Calculations on Ca2CuO4 (I4/mmm) with HSE06 yield a volume of 11.6 Å³ per atom.
With r2SCAN, we obtain for ordered Ca2SnTe1.5Se1.5 (C2/m) a formation energy of -1.47 eV per atom.
Calculations on MgCdZnSe2S (C2) with PBEsol yield a calculated band gap of 1.46 eV.
With LDA, we obtain for Ca2Ir (Fm-3m) a density of states within about 0.2 eV of the Fermi level of 0.793 states/eV per atom and a mean Fermi velocity of 3.853 10⁵ m/s.
With PBEsol, we obtain for BaCuInZn (R3m) a formation energy of -0.18 eV per atom.
Calculations on SZr2 (P63/mmc) (uniaxially strained by +1.5% along [0001]) with OFR2 yield a density of states within about 0.2 eV of the Fermi level of 0.474 states/eV per atom, an energy relative to the unstrained cell of 3.020 meV/atom and a uniaxial stress, positive in tension of 3.153 GPa.
Calculations on fluorite-type NiSi2 (+4.5% shear, axes [110] and [001]) with HISS yield a density of states within about 0.2 eV of the Fermi level of 0.224 states/eV per atom, a mean Fermi velocity of 7.494 10⁵ m/s, an energy relative to the unstrained cell of 5.957 meV/atom and a shear stress of 4.239 GPa.
With r2SCAN, we obtain for Cu3Ga2 (C2/m) a volume of 12.8 Å³ per atom.
With r2SCAN, we obtain for Mg3SnZn2 (P4/mmm) a density of 4.579 g/cm³ and a mean distance to the nearest neighbour of 2.890 Å.
Calculations on Ba3CaO9Ta2 (P-3m1) with LDA (remark: doubtful: it includes the strain energy of another functional's geometry) yield a formation energy of -3.47 eV per atom.
With r2SCAN, we obtain for Zn2SiGeSb4 (I-4) an electron effective mass of 0.14 electron masses.
With PBEsol+DMFT, we obtain for Ni4MgSb (C2/m) a largest lasting moment of a d shell in the paramagnet of 0.126 μB, a largest instantaneous moment of a d shell of 0.944 μB and a mass enhancement of the quasiparticles of 1.509.
With r2SCAN, we obtain for Al2As4BGa (P3m1) (remark: without LO-TO splitting) a highest zone-center phonon of 624 cm⁻¹.
Calculations on Ba3In2Zn (P4/mmm) with HISS+SOC yield a volume of 37.8 Å³ per atom.
With PBEsol, we obtain for CaGePd2Si (I4mm) a density of states within about 0.2 eV of the Fermi level of 0.519 states/eV per atom, a shear modulus (Hill average) of 36.29 GPa, a Young's modulus (Hill average) of 97.85 GPa, an elastic constant C11 of 153.9 GPa, an elastic constant C12 of 62.10 GPa and an elastic constant C13 of 93.85 GPa.
With r²SCAN+D3(BJ)-ATM, we obtain for Al2Ga2GeO8 (C2/m) a hole mass (harmonic mean over directions) of 3.683 m_e.
Calculations on Heusler TiPd2Sn (Fm-3m) with PET-OMat-S (machine-learned potential) yield a formation energy of -0.61 eV per atom.
Calculations on InMo3 (P4/mmm) with HSE06 yield a density of states within about 0.2 eV of the Fermi level of 0.424 states/eV per atom, a mean Fermi velocity of 4.223 10⁵ m/s, a shear modulus (Hill average) of 89.04 GPa, a Young's modulus (Hill average) of 228.7 GPa, an elastic constant C11 of 269.9 GPa and an elastic constant C12 of 148.8 GPa.
With r2SCAN, we obtain for SrCdBiF (P4/nmm) (+1% uniaxial strain along [110]) a volume of 24.7 Å³ per atom.
Calculations on KBiW2O8 (I-4) with MACE-MPA-0 (machine-learned potential) yield a volume of 15.1 Å³ per atom.
With vdW-DF3-opt1, we obtain for ordered Ba0.5Ca2.5GaO (I4/mmm) a density of states within about 0.4 eV of the Fermi level of 0.471 states/eV per atom.
Calculations on ordered Hf0.5Zr0.5Ir2Ga (Cmmm) with vdW-DF-cx (remark: doubtful: it includes the strain energy of another functional's geometry) yield a formation energy of -0.81 eV per atom.
With PBEsol, we obtain for MoS6TaV (P3m1) a magnetic moment of 0.09 μB per atom.
Calculations on AsCl6Li2Tl (R-3) with PBEsol (remark: without LO-TO splitting) yield a highest zone-center phonon of 321 cm⁻¹.